Calculated properties

## α-cristobalite SiO2(101) with 4.9 single silanols per nm², gain peak (mostly the antisymmetric deformation of CH3 bonded to C) in the infrared difference spectrum (after less before, reacting groups only, field normal to the surface, 20 cm-1 line width) of the step O-HfCl3* + tBuOH → O-HfCl2(OtBu)* + HCl (earlier: HfCl4 binds at O-H and loses Cl as HCl), 1.6 nm² cell
r²SCAN+rVV10 results
remark: such values missed their lab check in r2SCAN+rVV10; the product may have lower forms
harmonic frequency ω: 1500 cm⁻¹

## 2 added H at a regular Ge-Ge bond near the nitridated GeO₂/Ge(001) interface, in the germanium, 1.1 Å away from interface 2
TASK results
remark: one site in one model; one charge is only metastable; the passivant doesn't stay bonded at the defect; its depth differs with its charge; the same calculation in HSE06 missed its lab check
thermodynamic charge-state transition energy (+4/+3) from the top of the germanium valence band: -0.50 eV
thermodynamic charge-state transition energy (+4/+2) from the top of the germanium valence band: -1.75 eV
thermodynamic charge-state transition energy (+3/+2) from the top of the germanium valence band: -3.00 eV
thermodynamic charge-state transition energy (+2/0) from the top of the germanium valence band: -0.14 eV